DFT results

the aqueous reaction H2O + H16GeSi9 (SMILES [SiH2]1[SiH]2[SiH2][SiH]3[SiH2][SiH]1[SiH2][SiH]([SiH2]2)[GeH2]3) → H18GeOSi9 (SMILES O[SiH]1[SiH2][SiH]2[SiH2][SiH]([GeH3])[SiH2][SiH]([SiH2]1)[SiH2]2), undissociated molecules at 1 mol/L in pure water, no explicit solvent by ωB97M-V/SMD//B3LYP-D4 (remark: checked against only a few measurements) => Gibbs energy of reaction at 25 °C -10.4 kJ/mol, electronic energy of reaction -27.6 kJ/mol